DFT results

Formula, Symmetry, Case, Functional, Result
Rb4Li2BiSb, Amm2, -1.5% [001] uniaxial strain, hybrid DFT (HSE06), calculated min. direct gap 1.210 eV; elastic strain energy 0.461 meV atom⁻¹; uniaxial stress (tension positive) -0.242 GPa
ordered Zn0.5Hg0.5Se, P3m1, in the unit cell of CdHgSe2, MN12-SX, calculated min. direct gap 0.359 eV
Sr2PbSe3, P-3m1, -, hybrid DFT (HSE06), calculated min. direct gap 2.389 eV
AcScTeO6, P312, -1% [0001] uniaxial strain, r²SCANh, calculated min. direct gap 4.632 eV; elastic strain energy 0.535 meV atom⁻¹; uniaxial stress (tension positive) -1.162 GPa